Simulation summary

Calculations on a near-interface V_O at the 4H-SiC(11-20)/SiO2 interface (site in the amorphous SiO2 film, 3.1 Å off interface 1, CN = 2 (Si)) with HISS (remark: one site in one model; shallow levels aren't counted) yield a thermodynamically stable charge state over the entire 4H-SiC band gap of 0.00 e.